The v_N–Zn_Al center in aluminum nitride (AlN) (most stable geometry for each charge state) was studied in HSE06 (remark: not checked against measurements), where its lowest principal value of the elastic dipole tensor for q = +1, EF = E_VBM (positive = expansive) equals 3.5 eV, its intermediate principal value of the elastic dipole tensor (positive = expansive) for charge state +1, Fermi level at the VBM equals 4.8 eV and its largest principal elastic dipole component, q = +1, Fermi level referenced to and set at the VBM (positive sign for lattice dilation) equals 13.1 eV.
Within ωB97M-V//r2SCAN+rVV10, the reaction HfCl* + F* + HCl(g) → HfCl2* + HF(g) at a top Hf atom (originally bonded to 6 F) on amorphous HfOF2 (surface unit cell of 1.39 nm²) (remark: not checked against measurements; one site of one small amorphous model) is found to have an energy change on ligand uptake of 0.12 eV.
Within ωB97M-V/SMD//B3LYP-D4, the aqueous cleavage of the Ti-O bond of Ti(OH)2F-OTi(OH)3 (a cluster model of TiO2) by H3PO4 (3 further explicit waters, etchant at 1 mol/L, a path on which the metal first binds the new group) (remark: this method missed its lab check; no saddle was found, so a constrained structure stands in for it; includes the metal's uptake of water; the metal may hold too few waters; forms with a further bridge, which can be much lower, were left out) is found to have a G(TS3, Ti-O breaking) − ΣG(isolated reactants) at 25 °C of 16.3 kJ mol⁻¹.
atomic I adsorbed on N/Ti-terminated TiN(100) was studied in r2SCAN+rVV10//rev-vdW-DF2 (remark: the same calculation in rev-vdW-DF2 missed its lab check), where its energy of adsorption (negative = exothermic) equals -3.23 eV and its ΔE_form (ref. HI(g) and H2(g)) equals -2.14 eV.